Computed values

Crystal & Symmetry & Case & Method & Remark & Result \\
\hline
zinc-blende Si$_{0.5}$Ge$_{0.5}$ & - & -1% biaxial strain parallel to (110) & GFN1-xTB (tight binding) & - & energy relative to the unstrained cell 2.125 meV/atom; mean in-plane stress, positive in tension -1.513 GPa \\
As$_4$CdSi$_2$Zn & I$\bar{4}$, No. 82 & -1% biaxial strain parallel to (100) & r2SCAN & - & energy relative to the unstrained cell 1.626 meV/atom; mean in-plane stress, positive in tension -1.162 GPa \\
BaCa$_4$Cd & P4/mmm, No. 123 & -1.5% biaxial strain parallel to (001) & PBEsol & doubtful & energy relative to the unstrained cell 1.801 meV/atom \\
VFeSb & F-43m & +1.5% uniaxial strain along [001], other dimensions held & r2SCAN & - & energy relative to the unstrained cell 3.303 meV/atom; uniaxial stress, positive in tension 4.439 GPa \\
GeYZn$_2$ & P4/mmm, No. 123 & +0.8% biaxial strain parallel to (001) & PET-OMAD-S (machine-learned potential) & - & energy relative to the unstrained cell 1.184 meV/atom; mean in-plane stress, positive in tension 1.279 GPa \\
Ba$_2$FN & R$\bar{3}$m, No. 166 & +2.4% biaxial strain parallel to (0001) & r2SCAN & - & energy relative to the unstrained cell 7.596 meV/atom; mean in-plane stress, positive in tension 2.174 GPa \\
Ag$_2$PbS$_4$Zn & I$\bar{4}$, No. 82 & -0.5% biaxial strain parallel to (001) & PBEsol & - & energy relative to the unstrained cell 0.186 meV/atom; mean in-plane stress, positive in tension -0.259 GPa \\
CsYIn2I4Br2 & P1 & +1% uniaxial strain along [001] & LDA & doubtful: it relaxed to a cell whose proportions differ from the given one's by over 8% & energy relative to the unstrained cell -0.687 meV/atom; uniaxial stress, positive in tension -0.057 GPa \\
CsMg4PAs2 & P4/mmm & -2% biaxial strain in the (100) plane & r2SCAN & - & energy relative to the unstrained cell 5.053 meV/atom; mean in-plane stress, positive in tension -1.591 GPa \\
NiTi & P2$_1$/m, No. 11 & shear strain of +3.6% between the [100] and [010] directions & PET-OMat-S (machine-learned potential) & - & energy relative to the unstrained cell 4.298 meV/atom; shear stress 2.761 GPa \\
brownmillerite In$_2$O$_5$Sr$_2$ & Ima2, No. 46 & uniaxial [100] strain of +1.6%, laterally clamped & r2SCAN+D3(BJ)+SOC & - & energy relative to the unstrained cell 1.985 meV/atom; uniaxial stress, positive in tension 2.545 GPa \\
CaSnTe$_2$ & P4/mmm, No. 123 & -3% biaxial strain parallel to (001) & PET-OMat-S (machine-learned potential) & - & energy relative to the unstrained cell 21.12 meV/atom; mean in-plane stress, positive in tension -3.701 GPa \\